At the AM05 level, CsKCd2Cl4Br2 [I4/mmm] shows a directionally averaged hole effective mass (harmonic mean) of 0.524 mₑ.
At the HLE17 level, PdRaBr6 [R-3m, No. 166] (remark: doubtful: the gap is so narrow that the bands may be inverted) shows a directionally averaged hole effective mass (harmonic mean) of 1.659 mₑ.
According to TASK, CsSbS2 [R-3m, No. 166] has a directionally averaged hole effective mass (harmonic mean) of 0.906 mₑ.
According to DFT-r2SCAN, KLaO2 [R3m] (remark: doubtful) has a directionally averaged hole effective mass (harmonic mean) of 2.815 mₑ.
According to MGGAC, Zn2Hg2BeTe5 [R3m, No. 160] has a directionally averaged hole effective mass (harmonic mean) of 0.299 mₑ.
According to TASK, SnBaSb2O8 [P-3m1, No. 164] (remark: doubtful) has a directionally averaged hole effective mass (harmonic mean) of 2.349 mₑ.
At the AM05 level, ordered CdI1.5Cl1.5 [C2, No. 5] shows a directionally averaged hole effective mass (harmonic mean) of 1.363 mₑ.
According to DFT-r2SCAN, calcium thioaluminate [P-42m, No. 111] (remark: doubtful) has a directionally averaged hole effective mass (harmonic mean) of 1.169 mₑ.
At the DFT-PBEsol level, RbCsHOI [Cm, No. 8] (remark: doubtful) shows a directionally averaged hole effective mass (harmonic mean) of 3.091 mₑ.
At the vdW-DF3-opt1 level, Be3Cd3S2Se4 [P3m1, No. 156] shows a directionally averaged hole effective mass (harmonic mean) of 0.472 mₑ.
According to MGGAC, Ti3N4 [C2/m] has a directionally averaged hole effective mass (harmonic mean) of 0.570 mₑ.
According to MS-PBEl, ordered Na0.5Li0.5KS [C2, No. 5] has a directionally averaged hole effective mass (harmonic mean) of 1.184 mₑ.
At the PBEsol+D3(BJ) level, Ga2GeSe [I-42d] (remark: doubtful) shows a directionally averaged hole effective mass (harmonic mean) of 0.087 mₑ.
At the r²SCAN+D3(BJ) level, Cu2B2STe2Se [C2] shows a directionally averaged hole effective mass (harmonic mean) of 0.306 mₑ.
According to DFT-r2SCAN, Pb2H2O2ClBr [P3m1, No. 156] has a directionally averaged hole effective mass (harmonic mean) of 1.757 mₑ.
According to DFT-r2SCAN, Ga3AlCO4 [Cc, No. 9] has a directionally averaged hole effective mass (harmonic mean) of 1.089 mₑ, a maximum phonon frequency at Γ (simulation cell) of 844.0 cm^-1 and an Al4CO4–Ga4CO4 mixing energy (Cmc21 endmembers as reference) of 4.291 meV per atom.
According to WC, Sr2Ca2AsS2Cl [Imm2] has a directionally averaged hole effective mass (harmonic mean) of 0.413 mₑ.
According to mTASK, PbGa2MgN4 [I-42m, No. 121] has a directionally averaged hole effective mass (harmonic mean) of 0.354 mₑ.
At the rVV10 level, Cd2MgCl6 [C2/m, No. 12] shows a directionally averaged hole effective mass (harmonic mean) of 1.695 mₑ, a modulus of rigidity (Hill average) of 11.30 GPa, a modulus of elasticity (Hill average) of 29.39 GPa and a Hill-averaged Poisson ratio of 0.301.
According to DFT-r2SCAN, InIrTaLi [F-43m, No. 216] has a directionally averaged hole effective mass (harmonic mean) of 0.339 mₑ.
At the SCAN+rVV10 level, LiInSi2O6 [C222] (remark: doubtful) shows a directionally averaged hole effective mass (harmonic mean) of 2.402 mₑ.
According to DFT (LDA), ordered TiPdGe0.5Si0.5 [R3m, No. 160] has a directionally averaged hole effective mass (harmonic mean) of 0.888 mₑ.
According to DFT-r2SCAN, Fr2CsBiH2F4 [I4/mmm] has a directionally averaged hole effective mass (harmonic mean) of 0.692 mₑ.
At the DFT-PBEsol level, ordered LiInS0.5Te1.5 [C2, No. 5] shows a directionally averaged hole effective mass (harmonic mean) of 0.336 mₑ, a modulus of rigidity (Hill average) of 12.08 GPa, a modulus of elasticity (Hill average) of 31.80 GPa, a Hill-averaged Poisson ratio of 0.316 and a longitudinal wave velocity of the polycrystalline aggregate of 3.117 km s⁻¹.
At the DFT-r2SCAN level, PbCd2S2Te [I-4m2, No. 119] (remark: doubtful) shows a directionally averaged hole effective mass (harmonic mean) of 1.133 mₑ.
At the DFT-r2SCAN level, LuAsS2 [Cm, No. 8] shows a directionally averaged hole effective mass (harmonic mean) of 0.963 mₑ, a modulus of rigidity (Hill average) of 16.12 GPa, a modulus of elasticity (Hill average) of 40.82 GPa, a Hill-averaged Poisson ratio of 0.266 and a longitudinal wave velocity of the polycrystalline aggregate of 3.183 km s⁻¹.
According to WC, strontium hexafluorogermanate [Fm-3m, No. 225] (remark: doubtful) has a directionally averaged hole effective mass (harmonic mean) of 6.590 mₑ.
According to DFT-PBEsol, ordered Mg0.5Zn0.5Al2O4 [R3m, No. 160] (remark: doubtful) has a directionally averaged hole effective mass (harmonic mean) of 1.303 mₑ.
At the AK13 level, K2Ca2SbBi [P4mm, No. 99] (remark: doubtful) shows a directionally averaged hole effective mass (harmonic mean) of 4.175 mₑ.
According to DFT-r2SCAN, ZnSbO2I [P21/m] (remark: doubtful: it relaxed to a cell whose proportions differ from the given one's by over 8%) has a directionally averaged hole effective mass (harmonic mean) of 0.926 mₑ, a modulus of rigidity (Hill average) of 14.13 GPa, a modulus of elasticity (Hill average) of 35.70 GPa, a Hill-averaged Poisson ratio of 0.264 and a longitudinal wave velocity of the polycrystalline aggregate of 2.894 km s⁻¹.
At the DFT-r2SCAN level, ordered Cs2AuP0.5Sb0.5 [Amm2, No. 38] shows a directionally averaged hole effective mass (harmonic mean) of 1.034 mₑ.
At the DFT-PBEsol level, ordered In0.5Ga1.5S2Te [Cm, No. 8] (remark: doubtful) shows a directionally averaged hole effective mass (harmonic mean) of 0.504 mₑ.